Calculated properties

Crystal  Case  Functional  Barrier through the crystal [RT]  Log10 of the Henry constant in mmol/(g bar)
CAN-type AlPO4 at 293 K and 3.4 bar  CF4 alone  VASP (PBE-D3)  0.175  1.07